Simulation summary

Ti6C3O2 (No. 12) by DFT-r2SCAN => DOS at EF 0.31 per eV per atom
Zr2CrSrN4 (No. 63) by DFT-r2SCAN => DOS at EF 0.31 per eV per atom